Computed values

GGA-PBEsol gives a neutral Pd vacancy in Y4Rh3Pd in P4/mmm (32-atom cell, from the pure elements) an E$_f$ of 1.72 eV. HISS predicts that the (100) surface of Ag2InBS4 in I-4 (5.5 Å film) has a calculated band gap of 2.54 eV. r2SCAN+D3(BJ) gives the Y$_\text{Sc}$[0] defect in tetragonal ScYAs$_2$O$_8$ in I$\bar{4}$m2 (48-atom simulation cell) a calculated widest DOS gap near the Fermi level E$_F$ of 4.840 eV and a calculated gap between the highest occupied and lowest unoccupied levels of 4.840 eV. GGA-PBEsol predicts that GaCuBe₂S₄ in I4̄2m has a volume of 16.1 Å^3/atom.